Computed values

DD-PBE0 on HSE06 geometries predicts that a N–Ti defect pair (N_i–Ti_Hf) in baddeleyite-type HfO2 (charge 0, spin 1/2, about C1 symmetry, nucleus: O with 1 Ti at 2.04 Å and 2 Hf at 2.04 Å, 2.61 Å from the atom with the most spin) (remark: this charge is never the stable one; the sign means little, as η is near 1) has a ¹⁷O quadrupole coupling constant of -1.36 MHz.